Calculations on a perfect crystal of fcc Cu (pulled normal to (22-1) at 0 K with the lateral lattice held and no shear, in its smallest cell, which allows no slip) with r2SCAN meta-GGA yield an average transverse stress at the maximum normal stress, tensile positive of 12.2 GPa.